Calculations on a free-standing 2D crystal of HgHI in P1 (2 layers) with r2SCAN+D3(BJ) yield a conduction band minimum below the vacuum level of 4.22 eV.
Calculations on Ta2Ni3Rh in Amm2 with optPBE-vdW (remark: doubtful: the cell and its end members may not have kept one structure) yield a TaRh₂–TaNi₂ mixing energy (Immm endmembers as reference) of -11.86 meV per atom.
With r2SCAN meta-GGA, we obtain for a (112̄0)-oriented surface of CuAgSr in P6̄m2 (11.2 Å film) a surface energy γ of 0.83 J/m².
With DFT (PBEsol), we obtain for Tl₃Ti₄Ta in Cmmm a computed E_gap of 0.00 eV.